First-principles data

- bimolecular gas-phase exchange GaF₃ + AlH₃ → GaHF₂ + AlH₂F: PW6B95-D3(BJ)//ωB97X-D3(BJ) (remark: not checked against measurements) reaction enthalpy at 298 K -136.3 kJ/mol
- gas-phase reaction Ni(MeCp)2 + NH3 → Ni(MeCp)(NH2) + MeCpH: r2SCAN-D4//PBE0-D3(BJ) (remark: not checked against measurements) reaction enthalpy at 298 K 124.2 kJ/mol
- gas-phase reaction AsH2(OtBu) → AsH2(OH) + Me2C=CH2: ωB97M-V//PBE0-D3(BJ) (remark: not checked against measurements) reaction enthalpy at 298 K 62.8 kJ/mol, Gibbs energy of reaction at 298 K and 1 bar 12 kJ/mol, Gibbs energy of reaction at 500 K and 1 bar -23 kJ/mol, Gibbs energy of reaction at 700 K and 1 bar -58 kJ/mol
- RhCl(CO)₂ + HI → RhHClI(CO)₂ (gas phase, oxidative addition): PBE0-D3(BJ)//ωB97X-D3(BJ) (remark: the same calculation in ωB97M-V missed its lab check on transition metals' reaction enthalpies) reaction enthalpy at 298 K -74.6 kJ/mol
- gas-phase proton-transfer reaction NbF₅ + N₂H₄ → Nb(NH₂NH)F₄ + HF: CCSD(T)//ωB97X-D3(BJ) (remark: the same calculation in ωB97M-V missed its lab check on transition metals' reaction enthalpies) reaction enthalpy at 298 K 9.0 kJ/mol
- gas-phase reaction NbH5 + H2O → NbH4(OH) + H2: CCSD(T)//PBE0-D3(BJ) (remark: not checked against measurements) reaction enthalpy at 298 K -193.5 kJ/mol
- the gas-phase abstraction Ni(tmeda)Cl2 + H → Ni(CH3N(CH2)CH2CH2N(CH3)CH3)Cl2 + H2, tmeda: tetramethylethylenediamine: ωB97M-V//ωB97X-D3(BJ) (remark: this method missed its lab check on transition metals' reaction enthalpies; spin-contaminated) reaction enthalpy at 298 K -75.9 kJ/mol, Gibbs energy of reaction at 100 °C and 1 bar -82.0 kJ/mol, Gibbs energy of reaction at 200 °C and 1 bar -83.7 kJ/mol, Gibbs energy of reaction at 300 °C and 1 bar -85.4 kJ/mol, Gibbs energy of reaction at 400 °C and 1 bar -87.1 kJ/mol
- gas-phase reaction Pt(acac)2 + AlH₃ → PtH(acac) + AlH₂(acac), acac: acetylacetonate: PW6B95-D3(BJ)//ωB97X-D3(BJ) (remark: not checked against measurements) reaction enthalpy at 298 K -99.4 kJ/mol
- gas-phase reaction cyclo[C(CH(CH3)2)CH2CH2C(CH3)CHCH] → cyclo[C(C(CH3)2)CH2CHC(CH3)CHCH] + H2: PBE0-D3(BJ) (remark: not checked against measurements) reaction enthalpy at 298 K 111.9 kJ/mol, reaction entropy at 298 K and 1 bar 128 J/(mol K)
- gas-phase reaction NbCp(CO)4 → Nb(CO)4 + Cp: PBE0-D3(BJ) (remark: not checked against measurements) reaction enthalpy at 298 K 455.4 kJ/mol, reaction entropy at 298 K and 1 bar 237 J/(mol K)
- gas-phase reaction BF3 + H2S → BF2(SH) + HF: ωB97M(2)//PBE0-D3(BJ) (remark: not checked against measurements) reaction enthalpy at 298 K 78.9 kJ/mol
- gas-phase reaction WOBr4 → WOBr3 + Br: r2SCAN-D4//PBE0-D3(BJ) (remark: not checked against measurements) reaction enthalpy at 298 K 225.9 kJ/mol